{"formula": "cubic intermetallic CaHfIrZn(110)", "sg": "F-43m", "case": "film 4.7 angstroms in thickness", "xc": "RPBE", "remark": "doubtful: it includes the strain energy of another functional's geometry", "surface energy [J/m2]": 0.84}
{"formula": "rhombohedral InAlCTe(11-20)", "sg": "R3m", "case": "film 3.9 angstroms in thickness", "xc": "DFT (PBEsol)", "mean distance to the nearest neighbour [Å]": 2.123, "distance between the film's outermost nuclei [Å]": 2.536, "shortest distance between two atoms [Å]": 1.894}
{"formula": "orthorhombic ZrRuP (zirconium ruthenium phosphide)", "sg": "Pnma", "case": "(010) surface plane, film 5.8 angstroms in thickness", "xc": "r2SCAN meta-GGA", "remark": "doubtful: it includes the strain energy of another functional's geometry", "surface energy [J/m2]": 2.38}
{"formula": "KLiTa2O6", "sg": "R3", "case": "W substituting for Ta (site 2 of 2), 1 in 8", "xc": "DFT (PBE)", "lattice constant a [Å]": 5.619, "lattice constant c [Å]": 14.02, "mean distance from the doped site to its 6 nearest neighbours [Å]": 1.967, "change in volume per atom [%]": -0.999}